DFT results

[r²SCAN] TaTi₄C₅ [I4/mmm], -0.8% biaxial strain in the (100) plane: density of states within about 0.2 eV of the Fermi level = 0.201 states/eV per atom